| Crystal | Space group | Case | Functional | Computed VBM–CBM gap [eV] |
|---|---|---|---|---|
| PdTl2F6 | #225 | (110) slab, 9.0 Å slab | HSE03 | 3.50 |